{"formula": "thermal ALD of Mo3Si on Si-terminated Mo3Si(110) from MoF5, then SiHCl3, then H2", "case": "doses: 10 Pa for 2 s then 100 Pa for 10 s then 100 Pa for 10 s, with 5 s purges", "xc": "a mean-field microkinetic model on rev-vdW-DF2 (worse than guessing on published processes)", "remark": "this model missed its lab check; growth from the precursor alone may be false; some by-products' volatility is assumed; saturation is unsure, as dense layers rebuild the surface; etching; that may be false, as this functional puts deposition too far uphill; etching may be this functional's error", "net GPC (Mo, 300 °C) [atoms/nm²]": -0.42, "net GPC (Si, 300 °C) [atoms/nm²]": -0.14}
{"formula": "amorphous In-Ga-Zn oxide (In:Ga:Zn = 2:2:1)", "case": "Zn atom (with a share of the trapped electrons; neighbours O at 1.95, 2.12 and 2.29 Å; nearest metal Zn at 2.50 Å; 2.57 Å from the defect) at interstitial H (charge -1; as a hydroxyl; nearest metals Ga at 2.4 Å, Zn at 2.6 Å, Zn at 2.6 Å, In at 2.8 Å and Ga at 2.9 Å)", "xc": "LAK on r²SCAN geometries", "remark": "such values missed their lab check; a learned potential made the glass; it may ionize in a larger cell; metals trap two of the electrons, and in HSE06 such forms are almost never as stable as charge +1", "electric quadrupole interaction constant C_Q(⁶⁷Zn) [MHz]": -29.4, "asymmetry parameter η of the electric field gradient tensor": 0.64}
{"formula": "RhH(PF3)4(g) + 1/8 (CH3)3CNH2(g) → Rh(s) + 4 PF3(g) + 1/2 CH4(g) + 1/8 NH3(g)", "xc": "ωB97M(2) with measured sublimation enthalpies", "remark": "the same calculation in ωB97M-V missed its lab check", "change in enthalpy on reaction, ΔH, at 298 K [eV]": 1.82}
{"formula": "bare RuAl(110)", "case": "surface Al atom (bonded to 6 Ru and 2 Al, and to W of the adsorbate; 0.3 Å below the adsorbate-free surface's top heavy atom) beside intact adsorbed WCl5, coverage 1.00 per nm²", "xc": "r²SCAN+rVV10", "remark": "at best metastable, as a reacted form is lower", "shortest Al-Ru bond distance [angstrom]": 2.39, "largest bond length d(Al–Ru) [angstrom]": 2.58, "aluminum–aluminum bond length [angstrom]": 2.74, "Al–W bond length to the adsorbate [angstrom]": 2.56}
{"formula": "α-trisilicon tetranitride", "case": "Ir replacing Si, Wyckoff position 6c, 4-fold coordinated by N, mean distance 1.74 Å, elemental reservoirs", "xc": "rev-vdW-DF2 with HSE06 band edges", "remark": "not checked against measurements", "formation energy for E_F in the middle of the band gap [eV]": 7.30, "defect charge state q (E_F at midgap) [e]": 0.00}
{"formula": "polar orthorhombic (Pca21) ZrO2 with Sc on 12.5% of the cation sites and F on 6.25% of the anion sites", "case": "stress-free, one quasi-random Zr28Sc4O60F4 cell, uniform polarization reversal through the tetragonal structure", "xc": "r²SCAN+rVV10", "remark": "not checked against measurements", "ferroelectric switching energy barrier [meV per formula unit]": 51.9, "ΔE between final and initial polarization states, E_final − E_initial, with dopants kept on their original sites [meV per formula unit]": 7.1, "P_s = ΔP/2 along the c axis [μC cm⁻²]": 48.9}
{"formula": "the aqueous oxidation of the Si-Ge bond of SiH(OH)2-GeH3 (a cluster model of SiGe) by H2O2", "case": "3 further explicit waters, etchant at 1 mol/L, multistep oxidation", "xc": "LC-ωPBE-D3(BJ)/SMD//B3LYP-D4", "remark": "this method missed its lab check; ωB97M-V's barriers for Ge and SiGe are far above those from measured etch rates", "ΔG‡(25 °C, largest rise from reactants or any earlier minimum) [kJ mol⁻¹]": 116.8, "log10(k_Eyring/s⁻¹) per bond at 25 °C with 1 mol/L etchant": -7.7}
{"formula": "amorphous In-Ga-Zn oxide (In:Ga:Zn = 2:1:1)", "case": "Zn atom (bonded to 4 O; 3.98 Å from the defect) at an O vacancy holding one H (charge +1; as H on metal; the missing O was bonded to 4 In; nearest metals In at 2.0 Å, In at 2.3 Å, In at 2.5 Å, In at 2.7 Å and In at 3.6 Å)", "xc": "DFT (r2SCAN)", "remark": "such values missed their lab check; a learned potential made the glass", "electric quadrupole interaction constant C_Q(⁶⁷Zn) [MHz]": 18.4, "asymmetry parameter η of the electric field gradient tensor": 0.65}
{"formula": "dangling bond on an N atom bonded to two Si, near the Si2N2O–Si(001) interface", "case": "d_int = 4.6 Å (in a-Si2N2O, from interface #1)", "xc": "hybrid DFT (HSE06)", "remark": "one site in one model", "total spin moment in charge state -1 [μ_B]": 0.00, "N–Si bond length, the shortest bond of the N atom, in charge state -1 [angstrom]": 1.631, "IAO-based partial atomic charge on N at total charge -1 [e]": -1.20}
{"formula": "clean Cu(111) surface", "case": "reaction Ru(tmm)(CO)3 → Ru(CO)3* + tmm* (Ru(tmm)(CO)3 = tricarbonyl(trimethylenemethane)ruthenium) at a full inhibitor layer of hexanethiol (bound by HexSH → C6H13S* + ½ H2; 6.1 per nm²), 1.48 nm² slab cell, gas phase at 10 Pa", "xc": "transition-state theory on optB88-vdW//r²SCAN+rVV10", "remark": "not checked against measurements; from a constrained structure, not a true saddle; the inhibitors move aside, over an unknown barrier; with estimated vibrations", "Arrhenius activation energy E_a with the adsorbed state as initial state, T = 250 °C [eV]": 8.12, "log10(k/s⁻¹) from the adsorbed state at 250 °C": -64.9, "log10 of the reactive sticking coefficient at 250 °C": -80.0}
{"formula": "gaseous SeMeCl", "case": "name: chloro(methyl)selenium", "xc": "binary-encounter-Bethe (BEB) theory on Hartree-Fock orbitals with an ωB97M-V threshold", "remark": "not checked against measurements", "electron-impact total ionization cross section (TICS) at 10 eV [Å²]": 0.272, "electron-impact total ionization cross section (TICS) at 12 eV [Å²]": 0.773, "electron-impact total ionization cross section (TICS) at 15 eV [Å²]": 1.97, "electron-impact total ionization cross section (TICS) at 20 eV [Å²]": 4.39, "electron-impact total ionization cross section (TICS) at 30 eV [Å²]": 7.56, "electron-impact total ionization cross section (TICS) at 50 eV [Å²]": 9.94}
{"formula": "a 4-atom Co cluster on bare ZrN(100)", "case": "unreacted with the surface", "xc": "r²SCAN+rVV10", "remark": "this method missed its lab check", "energy of the heaped or upright form less the flat-lying form [eV]": -0.26}
{"formula": "surface step AlH3(N(CH3)3)* → AlH2(N(CH3)3)* + H* on the W(110) surface", "xc": "harmonic transition-state theory on rev-vdW-DF2", "remark": "this method missed its lab check on barriers; it probably has a faster way to split", "base-10 logarithm of the forward reaction rate constant in s⁻¹ at 200 °C": 12.4, "base-10 logarithm of the forward reaction rate constant in s⁻¹ at 300 °C": 12.6, "base-10 logarithm of the forward reaction rate constant in s⁻¹ at 400 °C": 12.7, "log10(k_rev/s⁻¹) at 300 °C, per site at unit coverages": 11.2, "log₁₀ of the surface reaction probability per collision from the gas phase at 300 °C": 0.0}
{"formula": "AlSb (aluminium antimonide)", "case": "C replacing Al", "xc": "DD-RSH-CAM", "remark": "this method missed its lab check on levels", "FWHM at room temperature of the luminescence from hole capture by a centre of charge -1 [eV]": 0.18}
{"formula": "N_O defect in a-In-Ga-Zn-O with a cation ratio of In:Ga:Zn = 2:1:2", "case": "original O-site coordination: 1 Zn + 2 In at 1.97, 2.04 and 2.09 Å, respectively", "xc": "hybrid DFT (HSE06)", "remark": "a learned potential made the glass; not checked against measurements, and a related check on crystals missed; a single hole may be bound too weakly; one site in one model", "transition level ε(+/0) measured down from the CBM [eV]": 0.80, "transition level ε(0/-) measured down from the CBM [eV]": 0.07, "transition level ε(+/0) measured from the VBM [eV]": 1.58, "transition level ε(0/-) measured from the VBM [eV]": 2.31}
{"formula": "WOCl4 adsorbed on bare anatase TiO2(101)", "case": "coverage 0.86 per nm², reacted: split into WOCl3 (on O and Ti) and Cl (on Ti), 1 W-Cl bond opened", "xc": "ωB97M-V//r²SCAN+rVV10", "remark": "not checked against measurements; other products may be lower", "reactive adsorption energy E_ads vs. gas-phase adsorbate (more negative = stronger binding) [eV]": -1.86}
{"formula": "Σ27 (115)[1-10] symmetric tilt grain boundary in fcc Al", "xc": "DFT (r2SCAN)", "remark": "not checked against measurements", "work of separation (W_sep) [J m⁻²]": 1.70}
{"formula": "O vacancy with added H near the interface of Al2O3 on GaN(0001)", "case": "interface 1 between GaN (Ga face, (0001)) and amorphous Al2O3, 0.8 Å into the Al2O3", "xc": "hybrid DFT (HSE06)", "remark": "one site in one model", "total spin moment in charge state +1 [μ_B]": 0.00, "H–Ga bond length, the shortest bond of the H atom, in charge state +1 [angstrom]": 1.651, "IAO-based partial atomic charge on H at total charge +1 [e]": -0.18}
{"formula": "amorphous In-Ga-Zn-O (In:Ga:Zn = 1:2:1)", "case": "Ga atom (neighbours O at 1.86, 1.97 and 1.99 Å; nearest metal Zn at 3.16 Å; 1.67 Å from the defect) with the most spin in its sphere at an O vacancy (charge +1; the missing O was bonded to 3 Ga; nearest metals Ga at 1.7 Å, Ga at 2.7 Å, Ga at 3.2 Å, Zn at 3.3 Å and Zn at 3.4 Å)", "xc": "DFT (r2SCAN)", "remark": "a learned potential made the glass; this form is never the stable one in HSE06", "integrated s spin density within the atom's PAW sphere [electrons]": 0.193, "atomic p spin population (PAW sphere) [electrons]": 0.113, "local d spin magnetization in the PAW sphere [electrons]": 0.001}
{"formula": "tetragonal germanium oxide", "case": "Mg replacing Ge, each chemical potential set to the energy per atom of the pure element", "xc": "hybrid DFT (HSE06)", "remark": "not checked against measurements", "formation energy for E_F in the middle of the band gap [eV]": 0.31, "defect charge state q (E_F at midgap) [e]": -2, "formation energy at the VBM for charge state 0 [eV]": 2.81, "formation energy at the VBM for charge state -1 [eV]": 3.31, "formation energy at the VBM for charge state -2 [eV]": 4.12}
{"formula": "clean p(2×2) Si(100) with tilted (buckled) surface dimers and adsorbed HI", "case": "adsorbed as the whole molecule, 0.85 per square nanometre", "xc": "r²SCAN+rVV10", "remark": "at best metastable, as a reacted form is lower in r2SCAN+rVV10", "Bader net charge on the adsorbed molecule or its fragments [e]": -0.02, "adsorption-induced vacuum level shift [eV]": -0.13}
{"formula": "alpha-beryllia", "case": "H interstitial", "xc": "DFT (r2SCAN)", "nearest-neighbour H–O distance, charge state +1 [angstrom]": 0.96, "nearest-neighbour H–Be distance, charge state -1 [angstrom]": 1.43}
{"formula": "α-gallia", "case": "Cu replacing Ga", "xc": "hybrid DFT (HSE06)", "nearest-neighbour Cu–O distance, charge state -1 [angstrom]": 1.96, "Δr(Cu) from the lattice site, q = -1 [angstrom]": 0.04, "nearest-neighbour Cu–O distance, charge state -2 [angstrom]": 1.95, "Δr(Cu) from the lattice site, q = -2 [angstrom]": 0.58}
{"formula": "clean α-Al2O3(0001) surface with an adsorbed Ta_4 cluster", "case": "lowest-energy structure found, unreacted with the surface", "xc": "rev-vdW-DF2", "remark": "the same calculation in r2SCAN+rVV10 missed its lab check; the flat form isn't level", "per-atom dissociation energy of the supported cluster into isolated adatoms [eV]": 2.04, "E_(N−1) + E_1 − E_N (adsorbed clusters and isolated adatom) [eV]": 3.05, "formation energy per atom relative to the bulk metal [eV]": 2.47, "average energy per atom needed to remove all atoms of the cluster from the surface to vacuum as free atoms [eV]": 5.79, "fragmentation energy into adsorbed clusters of 2 and 2 atoms [eV]": 4.22}
{"formula": "gaseous HNCO⁻", "case": "doublet, anion of: isocyanic acid", "xc": "ωB97X-D3(BJ)", "remark": "the ion is at best metastable", "C-O internuclear distance [angstrom]": 1.225, "C-N internuclear distance [angstrom]": 1.303, "N-H internuclear distance [angstrom]": 1.014}
{"formula": "neutral Ne atom interacting with a neutral Pt atom in vacuum", "case": "lowest-energy spin-unrestricted solution found", "xc": "scalar-relativistic MP2", "remark": "unlike r2SCAN's", "number of unpaired electrons (n_α − n_β) at r = 2 Å": 0.00}
{"formula": "reaction Ru(EtCp)(dmpd)* → Ru(EtCp)* + dmpd* on Ru(0001) precovered with 10.1 H per nm²", "case": "1.59 nm² cell, dmpd: 2,4-dimethylpentadienyl", "xc": "harmonic transition-state theory on RPBE//rev-vdW-DF2", "remark": "the search may have missed a lower arrangement of the layer; only an estimate, as no saddle converged; may be too fast, as any rise to the separated fragments isn't counted; further bonds break past the saddle; the reactant is unbound in this method, so this means little", "base-10 logarithm of the forward reaction rate constant in s⁻¹ at 200 °C": 0.8, "base-10 logarithm of the forward reaction rate constant in s⁻¹ at 300 °C": 2.9, "base-10 logarithm of the forward reaction rate constant in s⁻¹ at 400 °C": 4.5}
{"formula": "gas-phase reaction Zn(C2H5)Br → ZnBr + C2H5", "xc": "PBE0-D3(BJ)", "remark": "not checked against measurements", "reaction enthalpy at 298 K [kJ mol⁻¹]": 269.5, "reaction entropy change, ΔS_r, at 298 K and 1 bar [J/(mol K)]": 170}
{"formula": "YAG (Y3Al5O12)", "sg": "Ia-3d", "case": "interstitial Ta", "xc": "DFT (r2SCAN)", "Bader charge on Ta for defect charge state q = +5 [e]": 2.95, "Bader charge on Ta for defect charge state q = +4 [e]": 2.53, "Bader charge on Ta for defect charge state q = +3 [e]": 1.96, "Bader charge on Ta for defect charge state q = +2 [e]": 1.36, "Bader charge on Ta for defect charge state q = -1 [e]": 1.39}
{"formula": "otherwise H-covered Al0.25Ga0.75N(0001)", "case": "reaction Mg(C5H5)2(g) + NH2* → NH(MgC5H5)* + C5H6(g) (exchange with a surface group; the two bonds swap partners) at a surface Ga atom, H on three top atoms in four, a neighbouring Ga bears H, 1.04 nm² cell", "xc": "transition-state theory on ωB97M-V//r²SCAN+rVV10", "remark": "not checked against measurements; a higher saddle may lie on the way; one random arrangement of the alloy; the saddle covers only a later part of the step; the surface rearranged as it relaxed", "log k (base 10, s⁻¹) relative to the beginning of the reaction pathway, T = 700 °C": 2.9, "log k (base 10, s⁻¹) relative to the beginning of the reaction pathway, T = 900 °C": 4.8, "log k (base 10, s⁻¹) relative to the beginning of the reaction pathway, T = 1100 °C": 6.1}
{"formula": "free-standing (111) slab of polar orthorhombic (Pca21) ZrO2 with 5 cation layers", "case": "polar along c, each face carrying 4 H2O per 46 Å² surface cell", "xc": "r²SCAN+rVV10", "remark": "not checked against measurements", "mean bond length in cation plane 1 from the P+ surface [angstrom]": 2.133, "mean bond length in cation plane 2 from the P+ surface [angstrom]": 2.136, "mean bond length in cation plane 3 from the P+ surface [angstrom]": 2.137, "mean bond length in cation plane 4 from the P+ surface [angstrom]": 2.139, "mean bond length in cation plane 5 from the P+ surface [angstrom]": 2.144}
{"formula": "gas-phase reaction TiCp(OMe)3 → TiCpH(OMe)2 + HCHO", "xc": "PBE0-D3(BJ)", "remark": "not checked against measurements", "enthalpy of activation at 298 K (one step) [kJ mol⁻¹]": 220.4, "single-step entropy of the transition state relative to the reactants at 298 K and 1 bar [J/(mol K)]": -22}